First-principles data

Q: What does r²SCAN give for Sr2GeS4 (P21)?
A: The formation energy is -1.59 eV/atom.

Q: What does r²SCAN+rVV10 give for Tl2BrCl (Amm2)?
A: The formation energy is -1.06 eV/atom.

Task: estimate the r²SCAN result for PdRhCaP2 (I-4m2).
Answer: formation energy -0.96 eV/atom

Q: What does r²SCANh give for BiTh2ON (P42/mmc)?
A: The formation energy is -2.42 eV/atom.

Task: estimate the r²SCAN+rVV10 result for Hg2B2O5 (C2/c).
Answer: formation energy -1.59 eV/atom

Task: estimate the r²SCAN+rVV10 result for Li5BO4 (I41md).
Answer: formation energy -2.19 eV/atom

Task: estimate the r²SCAN result for SrRuSbF (P4/nmm).
Answer: formation energy -1.91 eV/atom

Q: What does r²SCAN+U give for Fe5CuO8 (R-3m)?
A: The formation energy is -1.52 eV/atom.

Task: estimate the r²SCAN+rVV10 result for YLi3I6 (R-3).
Answer: formation energy -1.46 eV/atom

Task: estimate the HSEsol result for BeB2S4 (Pc).
Answer: formation energy -0.69 eV/atom

Q: What does r²SCAN give for AgTlF4 (I41/amd)?
A: The formation energy is -1.72 eV/atom.

Task: estimate the r²SCAN+rVV10 result for PbBa8Ge3 (Pm).
Answer: formation energy -0.68 eV/atom

Task: estimate the r²SCAN+rVV10 result for RhO2H (Fdd2).
Answer: formation energy -1.06 eV/atom

Q: What does r²SCAN+D4 give for PBrCl4 (R3m)?
A: The formation energy is -0.70 eV/atom.

Task: estimate the r²SCAN result for MnZn2O3 (Cmc21).
Answer: formation energy -1.71 eV/atom

Task: estimate the r²SCAN result for Ni8MgLaB2 (P6/mmm).
Answer: formation energy -0.34 eV/atom